DFT results

MnSe [P-3m1], -1% biaxial strain in the (0001) plane; rev-vdW-DF2; net moment 0.0 μB per atom
rhombohedral Ti$_2$WCo$_6$Ni$_3$ [R3m]; SevenNet-l3i5 (machine-learned potential); shear modulus (Hill average) 64.05 GPa; Young's modulus (Hill average) 173.7 GPa; elastic constant C11 293.9 GPa; elastic constant C12 165.3 GPa; elastic constant C13 137.5 GPa; elastic constant C33 339.5 GPa
tetragonal Cs$_2$UO$_4$ (cesium uranate) [I4/mmm], +1.5% biaxial strain in the (001) plane; r2SCAN; calculated band gap 2.0 eV
tetragonal RuFe$_2$ZnC [P4/mmm]; LDA+SOC; density of states within about 0.2 eV of the Fermi level 0.847 states/eV per atom; largest spin moment on one atom 1.636 μB; largest orbital moment on one atom, in size 0.048 μB